First-principles data

Formula & Space group & Theory & Threshold energy for direct absorption of 1 per micrometer [eV] & Calculated absorption onset relative to the band gap [eV] & Threshold energy for direct absorption of 10 per micrometer [eV] & Direct-transition absorption coefficient α(589 nm) [per μm] & Ideal solar cell efficiency η (thickness L = 0.5 μm, direct absorption) [%] \\
\hline
PbCdCl4 & C2/m & r²SCAN shifted to the HSE06 gap with spin–orbit coupling & 4.36 & 0.33 & 4.40 & 0.00 & 0.0 \\
C17H18O & No. 2 & r²SCAN+rVV10 shifted to the HSE06 gap & 4.61 & 0.05 & 4.61 & 0.00 & 0.0 \\
KTi2Cl7 & No. 11 & r²SCAN+U+rVV10 shifted to the HSE06 gap & 2.76 & 0.01 & 4.57 & 0.00 & 4.2 \\
C4H6N4O2 & No. 63 & r²SCAN+rVV10 shifted to the HSE06 gap & 6.60 & 0.18 & 6.87 & 0.00 & 0.0 \\
FeSb3(PO4)6 & R3 & r²SCAN+U shifted to the HSE06 gap & 4.74 & 0.08 & 5.10 & 0.00 & 0.0 \\
Au2Al2SeS3 & C2 & r²SCAN shifted to the HSE06 gap & 3.17 & 0.47 & 3.58 & 0.00 & 2.5 \\
Li3ReH8 & I-42m & r²SCAN shifted to the HSE06 gap & 4.70 & 0.76 & 6.58 & 0.00 & 0.0 \\
TlAlO2 & No. 155 & r²SCAN shifted to the HSE06 gap & 3.76 & 0.36 & 4.09 & 0.00 & 0.3 \\
C21H24O8S2 & No. 1 & r²SCAN+rVV10 shifted to the HSE06 gap & 4.95 & 0.16 & 5.10 & 0.00 & 0.0 \\
K4InCl5 & No. 12 & r²SCAN+rVV10 shifted to the HSE06 gap & 4.54 & 0.07 & 4.54 & 0.00 & 0.0 \\
palladous sulfate & No. 15 & r²SCAN shifted to the HSE06 gap & 3.33 & 0.17 & 3.60 & 0.00 & 2.1 \\
Na2TlLaBr6 & R3 & r²SCAN shifted to the HSE06 gap with spin–orbit coupling & 4.82 & 0.10 & 5.25 & 0.00 & 0.0 \\
BaBiO2I & Cmcm & r²SCAN shifted to the HSE06 gap & 4.43 & 0.43 & 4.85 & 0.00 & 0.0 \\
Ca3MnBr2Cl6 & No. 12 & r²SCAN+U+rVV10 shifted to the HSE06 gap & 6.06 & 0.74 & 6.75 & 0.00 & 0.0 \\
Li2Mg3Cl8 & C2/m & r²SCAN shifted to the HSE06 gap & 6.95 & 0.09 & 7.73 & 0.00 & 0.0 \\
Li7Mn5O12 & No. 2 & r²SCAN+U shifted to the HSE06 gap & 2.91 & 0.06 & 4.36 & 0.00 & 5.3 \\
Cs3Ag(SeO4)2 & No. 164 & r²SCAN shifted to the HSE06 gap & 5.16 & 0.73 & 5.96 & 0.00 & 0.0 \\
BaAgMgF6 & No. 12 & r²SCAN shifted to the HSE06 gap & 3.10 & 0.07 & 3.10 & 0.00 & 2.5 \\
C15H11AsOS2 & No. 9 & r²SCAN+rVV10 shifted to the HSE06 gap & 3.33 & 0.05 & 3.40 & 0.00 & 1.9 \\
SiO2 & Pmmn & r²SCAN shifted to the HSE06 gap & 9.19 & 1.90 & 9.51 & 0.00 & 0.0 \\
cupric phosphate & No. 2 & r²SCAN shifted to the HSE06 gap & 3.82 & 0.07 & 4.14 & 0.00 & 0.2 \\
C7H8CdN4O5S & P21 & r²SCAN+rVV10 shifted to the HSE06 gap & 5.04 & 0.16 & 5.18 & 0.00 & 0.0 \\
CaCrO(PO4) & No. 15 & r²SCAN+U shifted to the HSE06 gap & 3.89 & 0.05 & 5.61 & 0.00 & 0.1 \\
yttrium sulfofluoride & No. 166 & r²SCAN shifted to the HSE06 gap & 4.16 & 0.77 & 4.31 & 0.00 & 0.0 \\